DFT results

We ran LAK on r2SCAN geometries on an O atom (neighbours In at 2.19 Å (which has 5 O), In at 2.21 Å (5 O), In at 2.23 Å (5 O), In at 2.32 Å (6 O); 2.64 Å from the defect) at an O vacancy (charge +1; the missing O was bonded to 2 In and 1 Zn; nearest metals Zn at 1.9 Å, In at 2.0 Å, In at 2.0 Å, Ga at 3.3 Å and Zn at 3.6 Å) in non-crystalline InGaZnO₄ formed by cooling at 3 kelvin per picosecond (remark: not checked against measurements; a learned potential made the glass; this form is never the stable one in HSE06) and found that its Fermi contact coupling A_iso of ¹⁷O is -106 MHz, its ¹⁷O hyperfine principal value (smallest in magnitude) is -93.0 MHz, its ¹⁷O hyperfine principal value (intermediate in magnitude) is -93.0 MHz and its principal ¹⁷O hyperfine coupling constant of largest magnitude is -132 MHz.